DFT results

- bare Cu(111) vs. methylated a-SiO<sub>2</sub> as a SiOCH model (2.8 nm⁻² Si-CH<sub>3</sub>, 1.4 nm⁻² OH), initial uptake of HfCl4 after the inhibitor butylphosphonic acid (100 Pa; a full layer wherever it stays), precursor at 10 Pa: transition-state theory on r²SCAN+rVV10 (no better than guessing on published processes) (remark: this method missed its lab check on sticking probabilities; first steps on ideal surfaces, not a film's selectivity; one patch of a glass that a learned potential made; the limits are for a further step that takes 1 s or no time; the slab may have a lower form; this approach missed its lab check on selectivity; uptake on Cu(111) is rough) lower limit of the common logarithm of the Cu(111)-to-SiOCH uptake-rate ratio at 150 °C -15.8, lower limit of the common logarithm of the Cu(111)-to-SiOCH uptake-rate ratio at 250 °C -16.0, lower limit of the common logarithm of the Cu(111)-to-SiOCH uptake-rate ratio at 350 °C -16.1, maximum log10 ratio of uptake rates, Cu(111) over SiOCH, at 150 °C (upper bound) -8.9, maximum log10 ratio of uptake rates, Cu(111) over SiOCH, at 250 °C (upper bound) -7.9, maximum log10 ratio of uptake rates, Cu(111) over SiOCH, at 350 °C (upper bound) -7.2